interstitial H in a non-crystalline In-Ga-Zn mixed oxide (In:Ga:Zn = 2:2:1 by moles of metal), EF at CBM, ½H2 as reference state, 168-atom structure no. 4 by HSE06 (relaxed in HSE06) (remark: a learned potential made the glass; not checked against measurements) → formation energy at the most stable site (charge +1) -0.80 eV, formation energy at the most stable site (charge -1, counting only the hydride at -1) 0.40 eV
interstitial hydrogen in low-density amorphous InGaZnO4 (5.24 g/cm³), EF at CBM, ½H2 as reference state, 168-atom structure no. 2 by HSE06 (relaxed in HSE06) (remark: a learned potential made the glass; not checked against measurements) → formation energy at the most stable site (charge +1) -0.70 eV, formation energy at the most stable site (charge -1, counting only the hydride at -1) 0.62 eV, formation energy at the most stable site (charge -1, as a hydroxyl beside two trapped electrons) 0.00 eV